Computed values

An O atom (bonded to 2 Al at 1.66 to 1.70 Å with an angle of 145°; 4.0 Å into the amorphous Al2O3 from the electrode's outer plane) in a stack of a-Al2O3 with Pt(111) top and bottom electrodes was studied in PBEsol ΔSCF on r²SCAN geometries (remark: atoms' shifts narrowly missed their lab check; one small model of the interface; the oxide's binding energies are probably too high), where its O 1s BE (vs. EF, calibrated to one measured line) equals 529.75 eV.
A surface O atom (bonded to Hf, and to Hf of the adsorbate; 0.1 Å above the adsorbate-free surface's top heavy atom) beside reacted Hf(NEt2)4 (turned into C16H41HfN4 (with H from the slab, on O)) on hydroxylated monoclinic HfO2(-111) surface (2.3 terminal OH/nm², 2.3 bridging OH/nm²) (coverage 0.57 × 10¹⁴ cm⁻²) was studied in PBEsol ΔSCF on r²SCAN+rVV10 geometries (remark: its lab check passed, but had no case like this; other products may be lower), where its O 1s core ionization energy (relative to the vacuum level of the surface with no adsorbate, calibrated using one experimental peak) equals 534.13 eV and its O 1s BE shift from the substrate signal equals -1.22 eV.
An O atom (bonded to C; one of 4 alike) of intact adsorbed Mo(CO)6 on bare anatase TiO2(101) (coverage 0.86 per nm²) was studied in r²SCAN ΔSCF on r²SCAN+rVV10 geometries (remark: its lab check passed, but had no case like this), where its O 1s core ionization energy (relative to the vacuum level of the surface with no adsorbate, calibrated using one experimental peak) equals 539.52 eV, its O 1s BE shift from the substrate signal equals 3.94 eV, its initial-state term of ΔEB(O 1s) relative to the substrate line equals 2.69 eV and its core-hole screening contribution to the O 1s BE shift relative to the substrate signal equals 1.25 eV.
Within HSE06 ΔSCF on r²SCAN+rVV10 geometries, an O atom (in C8H24N4O3Ta; bonded to H and O) of the adsorbed product of the step O-Ta(NMe2)4* + O3 → O-Ta(NMe2)3(NMeCH2-OOOH)* (earlier: Ta(NMe2)5 binds at O-H and loses NMe2 as HNMe2) on α-cristobalite SiO2(101) with 4.9 single silanols per nm² (coverage 0.61 per nm²) (remark: its lab check passed, but had no case like this; the product may have lower forms; less sure, as electrons probably drifted into a level that the hole pulls down) is found to have an O 1s core ionization energy (relative to the vacuum level of the surface with no adsorbate, calibrated using one experimental peak) of 539.62 eV and an O 1s BE shift from the substrate signal of 1.67 eV.
An O atom (bonded to H and C, and to La of the surface; donating an H bond to O) of intact adsorbed HCOOH on hydroxyl-covered hexagonal La2O3(0001) bearing 10.0 OH groups per square nanometer (coverage 0.83 × 10¹⁴ cm⁻²) was studied in PBEsol ΔSCF on r²SCAN+rVV10 geometries (remark: its lab check passed, but had no case like this; one of several forms of this termination; the surface is metastable, as it has a lower form; at best metastable, as a reacted form is lower; a bond of the surface opens; a little less sure, as it converged slowly), where its O 1s core ionization energy (relative to the vacuum level of the surface with no adsorbate, calibrated using one experimental peak) equals 535.97 eV.
An O atom (in O2; bonded to O, and to Ga of the surface; accepting an H bond from O; one of 2 alike) of reacted H2O2 (split into O2 (on Ga) and 2 × H (on O)) on bare β-Ga2O3(010) (coverage 0.73 per nm²) was studied in PBEsol ΔSCF on r²SCAN+rVV10 geometries (remark: its lab check passed, but had no case like this; the surface is metastable, as it has a lower form; other products may be lower; less sure, as electrons probably drifted into a level that the hole pulls down), where its O 1s core ionization energy (relative to the vacuum level of the surface with no adsorbate, calibrated using one experimental peak) equals 537.74 eV and its O 1s BE shift from the substrate signal equals 1.32 eV.
An O atom (in C5H12AlO; bonded to C and Al, and to 2 Ta of the surface) of reacted AlMe2(OiPr) (split into C5H12AlO (on Ta) and H (on Ta)) on bare Ta(110) (coverage 0.81 per nm²) was studied in PBEsol ΔSCF on r²SCAN+rVV10 geometries (remark: its lab check passed, but had no case like this; other products may be lower), where its O 1s binding energy (referenced to the Fermi level, calibrated to one measured line) equals 532.34 eV.
Within r²SCAN ΔSCF on r²SCAN+rVV10 geometries, an O atom (in H2O; bonded to 2 H, and to Al of the surface; donating 2 H bonds to O) of reacted OH (turned into H2O (with H from the slab, on Al)) on a-Al2O3 (7.2 OH/nm²) (coverage 0.90 × 10¹⁴ cm⁻²) (remark: its lab check passed, but had no case like this; one small patch, and a learned potential made the glass; the surface is metastable, as it has a lower form; other products may be lower) is found to have an O 1s core ionization energy (relative to the vacuum level of the surface with no adsorbate, calibrated using one experimental peak) of 538.03 eV, an O 1s BE shift from the substrate signal of 2.00 eV, an initial-state term of ΔEB(O 1s) relative to the substrate line of 1.02 eV and a core-hole screening contribution to the O 1s BE shift relative to the substrate signal of 0.98 eV.
Within r²SCAN ΔSCF, an O atom (bonded to 1 W at 2.03 Å and 2 Zr at 2.12 to 2.15 Å; 3.1 Å from the defect's centre; 2.2 Å into the orthorhombic Hf0.5Zr0.5O2 from the electrode's outer plane that the polarization points towards) at N on O's site (in the electrode's outer plane that the polarization points towards) in a stack of orthorhombic Hf0.5Zr0.5O2 between W(001) electrodes with 6.0 more O per nm² (remark: atoms' shifts narrowly missed their lab check; one small model of the interface; the stack has a lower, rebuilt form; includes a wider rearrangement of the stack; atoms move off their sites; the oxide's binding energies are probably too high) is found to have an O 1s BE (vs. EF, calibrated to one measured line) of 530.67 eV.
An O atom (bonded to 3 Ti at 1.99 to 2.36 Å and 1 Hf at 2.10 Å; 2.2 Å from the defect's centre; 1.2 Å outside the electrode's outer plane that the polarization points towards) at interstitial F (2.4 Å into the orthorhombic Hf0.5Zr0.5O2 from the electrode's outer plane that the polarization points towards) in a stack of orthorhombic Hf0.5Zr0.5O2 thin film between (111)-oriented TiN electrodes, with 5.6 additional oxygen atoms per square nanometer was studied in LAK ΔSCF on r²SCAN geometries (remark: atoms' shifts narrowly missed their lab check; one small model of the interface; the oxide has a head-to-head domain wall; the oxide's binding energies are probably too high), where its O 1s BE (vs. EF, calibrated to one measured line) equals 531.22 eV.
An O atom (bonded to 1 Ti at 2.04 Å and 2 Hf at 2.04 to 2.08 Å; 2.4 Å from the defect's centre; 2.2 Å into the amorphous HfO2 from the electrode's outer plane) at interstitial H (0.9 Å outside the electrode's outer plane) in a stack of non-crystalline HfO2 confined between the (001) faces of two Ti3AlC electrodes was studied in LAK ΔSCF on r²SCAN geometries (remark: atoms' shifts narrowly missed their lab check; one small model of the interface; the stack's own moments are left out; the oxide's binding energies are probably too high), where its O 1s BE (vs. EF, calibrated to one measured line) equals 531.05 eV.
An O atom (bonded to C; O-C 1.13 Å) of intact adsorbed Mo(CO)6 on pristine β-Si3N4(0001) (coverage 0.67 × 10¹⁴ cm⁻²) was studied in HSE06 ΔSCF on r²SCAN+rVV10 geometries (remark: its lab check passed, but had no case like this; the surface is metastable, as it has a lower form; at best metastable, as a reacted form is lower; less sure, as electrons probably drifted into a level that the hole pulls down), where its O 1s core ionization energy (relative to the vacuum level of the surface with no adsorbate, calibrated using one experimental peak) equals 539.94 eV.
An O atom (in C5HF6O2; bonded to C, and to Cu of the surface; one of 2 alike) of reacted hexafluoroacetylacetone (enol) (split into C5HF6O2 (on Cu) and H (on O)) on bare (111) face of Cu2O (coverage 0.81 × 10¹⁴ cm⁻²) was studied in r²SCAN ΔSCF on r²SCAN+rVV10 geometries (remark: its lab check passed, but had no case like this; another termination may be more stable; the surface is metastable, as it has a lower form; includes a rearrangement of the slab; other products may be lower; less sure, as electrons probably drifted into a level that the hole pulls down), where its O 1s core ionization energy (relative to the vacuum level of the surface with no adsorbate, calibrated using one experimental peak) equals 537.35 eV, its O 1s BE shift from the substrate signal equals 1.62 eV and its core-hole screening contribution to the O 1s BE shift relative to the substrate signal equals 1.00 eV.
Within HSE06 ΔSCF on r²SCAN+rVV10 geometries, an O atom (bonded to C and Si, and to Zr of the surface; one of 3 alike) of intact adsorbed Si(OEt)4 on hydroxylated monoclinic ZrO2(-111) surface (4.5 bridging OH/nm²) (coverage 0.75 × 10¹⁴ cm⁻²) (remark: its lab check passed, but had no case like this; a bond of the surface opens) is found to have an O 1s core ionization energy (relative to the vacuum level of the surface with no adsorbate, calibrated using one experimental peak) of 537.15 eV and an O 1s BE shift from the substrate signal of 2.51 eV.
An O atom (in Cl2MoO; bonded to Mo, and to Ir of the surface) of the adsorbed product of the step MoO2Cl2 → MoOCl2* + O* on bare Ir(111) (coverage 0.98 per nm²) was studied in PBEsol ΔSCF on r²SCAN+rVV10 geometries (remark: its lab check passed, but had no case like this; the product may have lower forms), where its O 1s binding energy (referenced to the Fermi level, calibrated to one measured line) equals 530.53 eV.
Within HSE06 ΔSCF, the mean line of the regular O atoms inside the amorphous SiO2 in a stack of non-crystalline SiO2 on the (001) plane of beta-phase Ga2O3 (remark: one small model of the interface; includes this model's interface dipole) is found to have a core-level O 1s binding energy (from the valence band maximum of β-Ga2O3, calibrated to one measured line) of 528.75 eV.
Within r²SCAN ΔSCF on r²SCAN+rVV10 geometries, an O atom (in O2Ru; bonded to Ru, and to 3 Ti of the surface; one of 2 alike) of reacted RuO4 (split into ORu (on Ti) and 3 × O (on Ti)) on pristine Ti(0001) (coverage 0.84 × 10¹⁴ cm⁻²) (remark: its lab check passed, but had no case like this; other products may be lower) is found to have an O 1s binding energy (referenced to the Fermi level, calibrated to one measured line) of 530.75 eV.
Within r²SCAN ΔSCF on r²SCAN+rVV10 geometries, an O atom (bonded to H and C, and to Zn of the surface; donating an H bond to O) of intact adsorbed iPrOH on hydroxylated wurtzite ZnO(0001) (5.6 bridging OH/nm²) (coverage 0.92 × 10¹⁴ cm⁻²) (remark: the slab has an unscreened polarization field; the slab's own field lowers the top's lines by roughly 0.2 eV against the substrate's; at best metastable, as a reacted form is lower; a bond of the surface opens) is found to have an O 1s core ionization energy (relative to the vacuum level of the surface with no adsorbate, calibrated using one experimental peak) of 535.31 eV, an O 1s BE shift from the substrate signal of 2.03 eV and an initial-state term of ΔEB(O 1s) relative to the substrate line of 0.82 eV.
A surface O atom (bonded to H and 3 In; 0.8 Å below the adsorbate-free surface's top heavy atom) beside reacted HCOOH (split into CHO2 (on In) and H (on O)) on fluorinated bixbyite In2O3(111), with 3.4 bridging F per nm² (coverage 0.56 per nm²) was studied in HSE06 ΔSCF on r²SCAN+rVV10 geometries (remark: its lab check passed, but had no case like this; other products may be lower), where its O 1s core ionization energy (relative to the vacuum level of the surface with no adsorbate, calibrated using one experimental peak) equals 537.98 eV and its O 1s BE shift from the substrate signal equals 2.61 eV.
Within RPBE ΔSCF on r²SCAN+rVV10 geometries, an O atom (bonded to C and Ti; one of 2 alike) of intact adsorbed Ti(OMe)4 on bare Cu(111) (coverage 1.14 per nm²) (remark: its lab check passed, but had no case like this; the hole is probably overscreened in this small cell; a charge-transfer final state, so the main line may lie higher) is found to have an O 1s binding energy (referenced to the Fermi level, calibrated to one measured line) of 531.66 eV.
A surface O atom (bonded to Zn and Ga, and to Ga of the adsorbate; 0.5 Å below the adsorbate-free surface's top heavy atom) beside intact adsorbed Ga(NMe2)3 on a-InGaZnO4 (6.9 OH/nm²) (coverage 0.86 × 10¹⁴ cm⁻²) was studied in HSE06 ΔSCF on r²SCAN+rVV10 geometries (remark: its lab check passed, but had no case like this; one small patch, and a learned potential made the glass; the surface is metastable, as it has a lower form; a bond of the surface opens), where its O 1s core ionization energy (relative to the vacuum level of the surface with no adsorbate, calibrated using one experimental peak) equals 535.03 eV and its O 1s BE shift from the substrate signal equals 0.49 eV.
Within r²SCAN ΔSCF on r²SCAN+rVV10 geometries, an O atom (bonded to Mo, and to Si of the surface) of intact adsorbed MoO2Cl2 on clean, dimerized Si0.5Ge0.5(100) with p(2x2) dimer buckling (coverage 0.82 × 10¹⁴ cm⁻²) (remark: its lab check passed, but had no case like this; one random arrangement of the alloy; at best metastable, as a reacted form is lower; less sure, as electrons probably drifted into a level that the hole pulls down) is found to have an O 1s core ionization energy (relative to the vacuum level of the surface with no adsorbate, calibrated using one experimental peak) of 536.05 eV.
Within r²SCAN ΔSCF on r²SCAN+rVV10 geometries, a surface O atom (bonded to H and 2 Mo; donating an H bond to O; 0.5 Å above the adsorbate-free surface's top heavy atom) beside reacted 2,2,6,6-tetramethyl-3,5-heptanedione (enol) (split into C11H19O2 (on Mo) and H (on O)) on Mo(110)-(2×1)-O (θ = 1/2, 3-fold hollow sites) (coverage 0.55 × 10¹⁴ cm⁻²) (remark: its lab check passed, but had no case like this; other products may be lower) is found to have an O 1s binding energy (referenced to the Fermi level, calibrated to one measured line) of 531.29 eV.
An O atom (bonded to 3 Hf at 2.05 to 2.11 Å; 2.5 Å from the defect's centre; 3.3 Å into the monoclinic HfO2(001) from the electrode's outer plane) at interstitial O (0.9 Å outside the electrode's outer plane) in a stack of monoclinic HfO2(001) between TiN(111) electrodes was studied in PBEsol ΔSCF on r²SCAN geometries (remark: atoms' shifts narrowly missed their lab check; one small model of the interface; the oxide's binding energies are probably too high), where its O 1s BE (vs. EF, calibrated to one measured line) equals 531.33 eV.